First-principles data

## Ag2HgSiS4 (I-42m, no. 121), Li_Hg center, at the defect's most favorable μ limit
r2SCAN with HSE06 band edges results
formation energy with Fermi level at valence band top (charge +1): 1.15 eV
formation energy with Fermi level at valence band top (charge 0): 0.81 eV
formation energy with Fermi level at valence band top (charge -1): 0.90 eV

## YSc3O6 (Ia-3, no. 206), Mg_Sc center
r2SCAN with HSE06 band edges results
unpaired electrons (charge +1): 0.00
unpaired electrons (charge 0): 1
unpaired electrons (charge -1): 0.00